compound; space group; system; functional; result
La₄Pt₃; R-3c; -; DFT-r2SCAN; "elastic shear modulus 16 GPa; Young's modulus (Y) 44 GPa"
SmTiGe; I4/mmm; -; DFT-r2SCAN; "elastic shear modulus 55 GPa; Young's modulus (Y) 136 GPa"
MnPt₆Zn₅; Cmmm; (111)-oriented surface; DFT-r2SCAN; surface formation energy 1.82 J/m2
ordered Hf₀.₅Zr₂.₅N₂; C2/m; -; DFT-r2SCAN; E_f -1.56 eV per atom
TiPd₂Cu; I4/mmm; (110)-oriented surface; DFT-r2SCAN; work function φ 4.05 eV
Sc₁₁Mg₉Ni₄; Cmmm; -; DFT-r2SCAN; bulk elastic modulus 60 GPa
Sc₃Ga₂Ge₃; Cmcm; (114)-oriented surface; DFT-r2SCAN; work function φ 4.19 eV
ZrTi₂Co₃; P-3m1; -; DFT-r2SCAN; net magnetic moment μ 0.46 μ_B/atom
Mg₈Hg₈Zn₁₆Se₃₁S; Cm; -; HSEsol; net magnetic moment μ 0.00 μ_B/atom
L12 ScIr3; Pm-3m; -; DFT-r2SCAN; Young's modulus (Y) 318 GPa
Ta₄MoC₄; I4/m; (310)-oriented surface; DFT-PBEsol; surface formation energy 2.27 J/m2
Ni2TaGa; Fm-3m; (110) surface; DFT-r2SCAN; r2SCAN-calculated hydrogen adsorption energy ΔE_H -0.85 eV
beta-AgGaO₂; -; (210)-oriented surface; DFT-r2SCAN; surface formation energy 1.02 J/m2
Al₂SeO₆; P4₂/mnm; -; DFT-HSE06; "calculated smallest direct gap 3.55 eV; calculated electronic band gap Eg with SOC included 3.55 eV"
Y3In2Ga3O12; Ia-3d; -; DFT-HSE06; V/N 12.4 Å³/atom
Ca₃Fe₂Re₂O₁₂; P1; -; r2SCAN+U; bulk elastic modulus 128 GPa